[GGA-PBEsol] VMo, (001)-oriented film, approximately 12 Å thick, {100} in cubic notation: lattice constant a = 3.042 Å, mean distance to the nearest neighbour = 2.581 Å, height between the outermost atoms = 10.28 Å
[r²SCAN] stishovite (silica), H dopant on an O site, 25% H substitution (remark: doubtful): lattice constant a = 4.421 Å
[r²SCAN+D3(BJ)] MoVS₃Se in P1, Nb dopant on a Mo site (next to 4 S and 2 Se), on 1 of 4 sublattice sites: lattice constant a = 3.224 Å, lattice constant b = 5.604 Å, lattice constant c = 12.67 Å, mean distance from the doped site to its 6 nearest neighbours = 2.474 Å, change in volume per atom = 1.937 %
[r²SCAN] Sr4SiGe3 in Pmm2: lattice constant a = 4.157 Å, lattice constant b = 4.833 Å, lattice constant c = 11.35 Å
[r²SCAN] L12 Mg3In in Pm-3m: lattice constant a = 4.455 Å, density = 3.525 g/cm³, mean distance to the nearest neighbour = 3.150 Å, mean distance from Mg to its 12 nearest neighbours = 3.150 Å
[r²SCAN] Nb₁₂PtSn₃ in Pmmm: lattice constant a = 5.235 Å, lattice constant b = 5.274 Å, lattice constant c = 10.59 Å
[r²SCAN] CsKPt2O4 in Pm, Rb substituting for Cs, 1 in 4: lattice constant a = 4.958 Å, lattice constant b = 6.060 Å, lattice constant c = 6.414 Å, mean distance from the doped site to its 9 nearest neighbours = 3.056 Å, change in volume per atom = -2.270 %
[HSE06] LiGaSSe in Cc: lattice constant a = 8.095 Å, lattice constant b = 8.098 Å, lattice constant c = 6.605 Å, density = 3.596 g/cm³, mean distance to the nearest neighbour = 2.356 Å, mean distance from Se to its 4 nearest neighbours = 2.479 Å
[GGA-PBEsol] Fe₃Co₄Pd₃ in P3m1, Cu dopant on a Pd site (site 3 of 3), 11.1% Cu substitution: lattice constant a = 2.590 Å, lattice constant c = 20.88 Å, mean distance from the doped site to its 12 nearest neighbours = 2.598 Å, change in volume per atom = -1.042 %
[r²SCAN] TaIr₃Al₂ in P4/mmm: lattice constant a = 2.917 Å, lattice constant c = 10.01 Å
[r²SCAN] Mg₂TiIr₅B₂ in P4/mbm, Ag dopant on an Ir site (4-fold site), on 1 of 20 sublattice sites: lattice constant a = 9.474 Å, lattice constant c = 2.957 Å, mean distance from the doped site to its 4 nearest neighbours = 2.331 Å, change in volume per atom = 0.701 %
[r²SCAN] PtNi₄ in I4/m: lattice constant a = 5.677 Å, lattice constant c = 3.601 Å, density = 12.30 g/cm³, mean distance to the nearest neighbour = 2.483 Å, shortest distance between two atoms = 2.467 Å